DFT results

Th2Co6B (Fm-3m)
functional: Meep, on r2SCAN
polarization extinction ratio (PER) of the wire grid at 365 nm: 43.3 dB
wire grid polarizer transmission (365 nm): 62 %

Ho4GaS3 (Pm-3m, cubic), gap: HSE06, wavelength: 365, period: 100, width: 30, height: 150
functional: Meep, on PBEsol
polarization extinction ratio (PER) of the wire grid at 365 nm: 15.2 dB
wire grid polarizer transmission (365 nm): 65 %

BaRh2 (Fd-3m, cubic)
functional: Meep, on r2SCAN
polarization extinction ratio (PER) of the wire grid at 365 nm: 30.5 dB
wire grid polarizer transmission (365 nm): 65 %

Pr2NiSn6 (Amm2, orthorhombic)
functional: Meep, on r2SCAN
polarization extinction ratio (PER) of the wire grid at 365 nm: 32.9 dB
wire grid polarizer transmission (365 nm): 66 %

Ba12Ir2Au5 (Pm, monoclinic), gap: HSE06, wavelength: 365, period: 100, width: 30, height: 150
functional: Meep, on r2SCAN
polarization extinction ratio (PER) of the wire grid at 365 nm: 12.6 dB
wire grid polarizer transmission (365 nm): 58 %

AcMgPb (I4/mmm, tetragonal), gap: HSE06, wavelength: 365, period: 100, width: 30, height: 150
functional: Meep, on PBEsol
polarization extinction ratio (PER) of the wire grid at 365 nm: 30.9 dB
wire grid polarizer transmission (365 nm): 69 %

Cu2ZnSi (Fm-3m, cubic)
functional: Meep, on r2SCAN
polarization extinction ratio (PER) of the wire grid at 365 nm: 26.4 dB
wire grid polarizer transmission (365 nm): 76 %

LiFeP (P4/nmm, tetragonal)
functional: Meep, on r2SCAN+rVV10
polarization extinction ratio (PER) of the wire grid at 365 nm: 18.1 dB
wire grid polarizer transmission (365 nm): 64 %

MnP-type MoAs, gap: HSE06, wavelength: 365, period: 100, width: 30, height: 150
functional: an index that was given by hand
remark: with an index that was given by hand
polarization extinction ratio (PER) of the wire grid at 365 nm: 33.9 dB
wire grid polarizer transmission (365 nm): 65 %
thin-film refractive index (n) at λ = 365 nm: 2.81
365 nm k value of the film: 2.81

Ca2MnTiO6 (P2_1/c, monoclinic)
functional: Meep, on r2SCAN+U with the gap of HSE06
polarization extinction ratio (PER) of the wire grid at 365 nm: 4.2 dB
wire grid polarizer transmission (365 nm): 90 %

Sr7Pt3 (P63mc)
functional: Meep, on r2SCAN
polarization extinction ratio (PER) of the wire grid at 365 nm: 14.6 dB
wire grid polarizer transmission (365 nm): 63 %

MgFeCrO4 (P4_122, tetragonal)
functional: Meep, on r2SCAN+U with the gap of HSE06
polarization extinction ratio (PER) of the wire grid at 365 nm: 1.3 dB
wire grid polarizer transmission (365 nm): 94 %

MnZnGa (P6_3/mmc, hexagonal)
functional: Meep, on r2SCAN+rVV10
polarization extinction ratio (PER) of the wire grid at 365 nm: 31.8 dB
wire grid polarizer transmission (365 nm): 67 %

Ti2AlC MAX phase
functional: Meep, on r2SCAN
polarization extinction ratio (PER) of the wire grid at 365 nm: 30.1 dB
wire grid polarizer transmission (365 nm): 65 %

Tl5Hg2Te5 (C2/m)
functional: Meep, on r2SCAN+rVV10
polarization extinction ratio (PER) of the wire grid at 365 nm: 34.3 dB
wire grid polarizer transmission (365 nm): 64 %

Y12Co6Al (Im-3, cubic)
functional: Meep, on r2SCAN
polarization extinction ratio (PER) of the wire grid at 365 nm: 23.6 dB
wire grid polarizer transmission (365 nm): 66 %